Simulation summary

We ran rev-vdW-DF2//r²SCAN+rVV10 on the removal of one surface atom as IrF(g) on (2×2)-O/Ir(111) (¼ ML, fcc hollow) after adsorption of 7.9 F per nm² (1.02 nm² surface cell) (remark: not checked against measurements; a rebuilt layer, which a real surface needn't reach; an upper bound) and found that its removal energy (at the easiest site found, with any ligands taken from the surface) is 7.25 eV.